Simulation summary

| Compound | System | Method | Shortest centre–ligand Sb–F bond distance [Å] | Center-to-ligand d_max(Sb–F) [Å] | Smallest F–Sb–F bond angle [degrees] | ∠(F–Sb–F)_max [degrees] |
|---|---|---|---|---|---|---|
| gaseous SbF5 | name: antimony pentafluoride | ωB97X-D3(BJ) | 1.850 | 1.860 | 90 | 180 |